DFT results

ωB97M-V/SMD//B3LYP-D4 gives the aqueous cleavage of the Ge-Ge bond of Ge(OH)2-Ge on an edge of a ten-atom cage cut from germanium and capped with H, as on a (100) face (a cluster model of germanium) by HF2⁻ (3 added explicit waters, c(etchant) = 1 mol/L, along the associative path) (remark: this method missed its lab check) an electronic energy of the reactant complex relative to the separated reactants of -52.4 kJ/mol, an electronic energy of the first transition state relative to the separated reactants (Ge-F forms and H transfer) of -27.3 kJ/mol, an electronic energy of the first intermediate relative to the separated reactants (adduct) of -42.2 kJ/mol, an electronic energy of the second transition state relative to the separated reactants (Ge-Ge breaks and H transfer) of 39.6 kJ/mol, an electronic energy of the second intermediate relative to the separated reactants (with the bond broken and a new group on the center) of 29.1 kJ/mol and an electronic energy of the third transition state relative to the separated reactants (2 H transfers) of 58.6 kJ/mol.
RPBE on r2SCAN+rVV10 geometries predicts that the Al(111)/w-AlN(0001)/Al(111) capacitor in short circuit (film thickness 12 cation planes, face-centered cubic aluminum strained in-plane to match the film, atomically sharp interfaces, single-domain state) (remark: the same calculation in r2SCAN+rVV10 missed its lab check; an electrode reconstructed; includes any change in the interface's bonding) has a change in the electron barrier on polarization switching (pointing away from the electrode minus toward it) of -0.10 eV.
TASK on r2SCAN geometries gives Ia-3 In<sub>2</sub>O<sub>3</sub> containing 1.9×10²¹ Bi atoms/cm³ in place of 6.25% of the In atoms (neutral impurity under periodic boundary conditions, site surrounded by 6 O, site-symmetry group -3, cell held at the undoped r2SCAN lattice, without spin-orbit coupling) (remark: not checked against measurements; another form is close in energy, and other methods may prefer it) a band velocity relative to the undoped band's (corrected for the array's band folding, conduction band, at the level that one electron per dopant would reach) of 0.88, a spectral weight kept by the unfolded band (conduction band, at the level that one electron per dopant would reach) of 83 %, a share of the band on Bi (conduction band, at the level that one electron per dopant would reach) of 3.7 % and a share of the band on the replaced atom before doping (conduction band, at the level that one electron per dopant would reach) of 3.4 %.
PBE0-D3(BJ)//ωB97X-D3(BJ) predicts that gaseous Ni(allyl)(hfac)⁻ (doublet, anion of: (allyl)(hexafluoroacetylacetonato)nickel) has an electronic energy of the quartet relative to the doublet of 0.38 eV.